DFT results

crystal & space group & functional & distance to the next valence band of its spin [eV] & distance to the valence top of the other spin [eV] \\
\hline
BaCaCoF$_{6}$ & P$\bar{3}$1c & r²SCAN+U & 0.00 & 0.88 \\